Computed values

* Cu (Fm-3m), Mn-Ru pair (Mn on Cu's site and Ru on Cu's site), 108-site supercell, 4.39 Å apart, on lattice sites 4.37 Å apart, sharing 2 host neighbours, parallel moments: DFT (r2SCAN) closest Ru-Cu contact 2.55 Å, off-center displacement of Ru 0.01 Å